Simulation summary

crystal	symmetry	system	theory	remark	result
Ni adatom on pristine freestanding monolayer h-BN	-	transition-state structure for through-plane migration across the sheet	r2SCAN+rVV10	-	distance from the sheet's mid-plane 0.10 Å; Bader charge of Ni 0.18 e; Hirshfeld moment of Ni 0.00 μB; net spin moment 0 μB; shortest Ni-N distance 1.80 Å; shortest Ni-B distance 1.81 Å
wurtzite GaN with Sc on 8.33% of the cation sites	-	(0001) film at +2% biaxial strain, one quasi-random Ga44Sc4N48 cell	r2SCAN+rVV10	-	mean Bader charge of Ga 1.65 e; mean Bader charge of Sc 1.91 e; mean Bader charge of N -1.67 e
Ta3B2	P4/mbm	(110) top surface, current along [001], single crystal with fully diffuse surfaces	r2SCAN + a Boltzmann size-effect model	not checked against measurements; its bulk resistivity comes from a calculation that missed its lab check	square-wire resistivity at 295 K (5 nm wide) 28.0 μΩ cm; square-wire resistivity at 295 K (10 nm wide) 17.5 μΩ cm; square-wire resistivity at 295 K (20 nm wide) 12.0 μΩ cm
the reaction BHCl* → BH* + Cl* on W(110)	-	-	RPBE//rev-vdW-DF2	-	activation barrier from the adsorbed reactant 0.57 eV
InGaZnO4 in a low-density amorphous state at 5.53 g/cm³	-	Zn atom (bonded to 4 O; 3.09 Å from the defect) at an O vacancy holding one H (charge +1; as H on metal; the missing O was bonded to 1 In and 2 Zn; nearest metals Zn at 1.5 Å, Zn at 1.6 Å, In at 2.5 Å, Ga at 2.9 Å and Zn at 3.4 Å)	LAK on r2SCAN geometries	such values missed their lab check; a learned potential made the glass; the sign means little, as η is near 1	quadrupole coupling C_Q of ⁶⁷Zn -12.4 MHz
reaction Ti(N(CH3)2)3(NH3)(Cp)* → Ti(N(CH3)2)3(Cp)* + NH3* on N/Ti-terminated TiN(100)	-	-	rev-vdW-DF2	this method puts whole depositions too far uphill	reaction energy (each species adsorbed separately) 0.00 eV
alpha-quartz SiO2	-	Si-site Sb (SbSi), μ_tot(q = +1) = 0 μB, μ_tot(q = 0) = 1 μB	DD-r2SCAN	-	transition level above valence band (+1/0) 5.40 eV; transition level below conduction band (+1/0) 5.18 eV
In2O3:Ge (Ia-3, 6.25% of In sites, [Ge] = 1.9×10²¹ cm⁻³)	-	periodic supercell, dopant charge state q = 0, site next to 6 O, undoped r2SCAN cell parameters, site point group -3, SOC not included	HSE06 on r2SCAN geometries	this method missed its lab check; another form is close in energy, and other methods may prefer it	Fermi level above the valence band edge 4.055 eV; rise of the absorption edge 1.494 eV; optical effective mass of the electrons 0.429 m_e; unscreened plasma energy 2.48 eV